Simulation summary

Q: What does PBEsol give for ScGaO3 [R32]?
A: The volume is 10.7 Å³ per atom.

As measured, GeO2 (rutile, P42/mnm) has a work function of 5.5 eV.
Task: estimate the PBE+D3 result for the (001) facet of GeO2 [I41/amd, tetragonal] (6.8 Å film).
Answer: workfunction 6.83 eV